ZnWNb14 (P4/mmm, No. 123), neutral vacant Nb site (site 1 of 5), 32-atom supercell by PBEsol => D(E) averaged from about 0.4 eV below to about 0.4 eV above E_F 1.078 states/eV per atom
Ru3HfSc2 (P4/mmm, No. 123), (1 0 1) surface, 9.1 Å thick film by PBEsol => D(E) averaged from about 0.2 eV below to about 0.2 eV above E_F 0.817 states/eV per atom
Al5P3Sb2 (Imm2, No. 44) by PBEsol => lowest zone-centre optic mode frequency (negative when imaginary) 57.09 1/cm
monoclinic NbAlO4 by PBEsol+DMFT => largest long-lived d-shell local moment in the paramagnetic state 0.042 μ_B, max. d-shell μ_inst 1.372 μ_B
ZrSeTe, neutral vacant Se site in a sheet, 36-atom supercell by r²SCAN => calculated largest gap near E_F 0.545 eV, calculated HOMO-LUMO gap 0.000 eV
Mg3BN3 (P63/mmc), Mn substituting for Mg (3-fold site), 1 in 24 by MACE-MPA-0 (machine-learned potential) => substitution energy E_sub 1.6 eV
VTlF2 (R-3m), (11-20) surface, 4.9 Å film by r²SCAN+D3(BJ)-ATM (remark: doubtful: it includes the strain energy of another functional's geometry) => E_surf 0.8 J/m^2
FePtCu2 (P4mm), (110) surface, 9.5 Å film by LDA (remark: doubtful: it includes the strain energy of another functional's geometry) => E_surf 2.3 J/m^2
Mg4RhPd2Au (R-3m), (11-20) surface, 11.1 Å film by MS-B86bl (remark: doubtful: it includes the strain energy of another functional's geometry) => E_surf 1.2 J/m^2
BiSb3Te3S3 (Pm, No. 6) by PBEsol => density ρ 5.933 g/cm3, mean nearest-neighbour distance 2.732 Å, unit-cell edge length a 11.64 Å, unit-cell edge length b 4.078 Å, unit-cell parameter c 12.98 Å, β (conventional cell) 107.0 deg
Cu4AgLa2Ge3 (P-4m2, No. 115), substitutional Ga on the Ge site (4-fold site), substituted fraction x = 1/12 by r²SCAN+SOC (remark: doubtful: it includes the strain energy of another functional's geometry) => substitution energy E_sub 0.1 eV
ZnLiNaSe2 (C2/m, No. 12) by PBEsol => compression modulus 27 GPa